formula, system, theory, remark, result
the reaction IrF6* + Si* → IrF5* + SiF* on Ir(100), -, harmonic transition-state theory on r2SCAN+rVV10//rev-vdW-DF2, "the same calculation in rev-vdW-DF2 missed its lab check on barriers; the path may rise further; only an estimate, as no saddle converged", "lg(k_f/s⁻¹) at 200 °C, site-normalised, unit coverages 11.0; lg(k_f/s⁻¹) at 300 °C, site-normalised, unit coverages 11.2; lg(k_f/s⁻¹) at 400 °C, site-normalised, unit coverages 11.3; log10 of the reverse rate constant in s⁻¹ at 300 °C, per site at unit coverages -18.3"
reaction Ni(CH2CHCH2)(Cp)* → Ni(CH2CHCH)(Cp)* + H* on Al/Ni-terminated NiAl(110) precovered with 10.7 H per nm², slab area 0.94 × 10⁻¹⁴ cm² per cell, harmonic transition-state theory on rev-vdW-DF2, "this method missed its lab check on clean surfaces' barriers; the barrier may be too high, as the path starts above the reactants' lowest state; may be too fast, as any rise to the separated fragments isn't counted", "log10 of the rate constant of the forward reaction in s⁻¹ at 200 °C -0.9; log10 of the rate constant of the forward reaction in s⁻¹ at 300 °C 1.2; log10 of the rate constant of the forward reaction in s⁻¹ at 400 °C 2.8; log10 γ (reaction probability per gas-phase collision with the surface, no blocking by the layer, 300 °C) -11.1"